Computed values

[transition-state theory on ωB97M-V//r2SCAN+rVV10] amorphous SiO2 with 4.1 OH/nm², reaction O-H* + HfCp(NMe2)3 → O-Hf(C5H5)(NMe2)2* + HNMe2 (HfCp(NMe2)3 = (cyclopentadienyl)tris(dimethylamido)hafnium) at a full inhibitor layer of 2,2,6,6-tetramethyl-3,5-heptanedione (enol) (bound by Hthd + OH* → C11H19O2* + H2O; 1.4 per nm²), less one molecule per cell,, lateral cell area 1.45 nm², under 10 Pa of gas (remark: not checked against measurements; from a constrained structure, not a true saddle; one patch of a glass that a learned potential made; the slab has a lower form; with estimated vibrations): Arrhenius activation energy of the reaction from the adsorbed state (250 °C) = 0.09 eV, log10 of the rate constant of the reaction from the adsorbed state in s⁻¹ (250 °C) = 9.4, log10 of the reverse rate constant in s⁻¹ (250 °C) = 4.0, log10 of the reaction probability per collision (250 °C) = -0.3
[RPBE//r2SCAN+rVV10] Si(111), with one Cl on each top Si atom, etch step Cl(g) → Cl (on the site's own Si), with the surface's Si-Si and Si-Si (the named bond) parted (the first reaction of Cl• near the Si-Si back bond of (*Si)2SiCl2; once the site has reacted with 1 Cl2), 1.15 nm² cell (remark: not checked against measurements; an adsorbed atom starts beneath the surface; includes the strain of a crowded layer; its electronic state is in doubt; without the halogen atom's spin-orbit coupling): reaction energy (from the separated reactants to the product) = -2.88 eV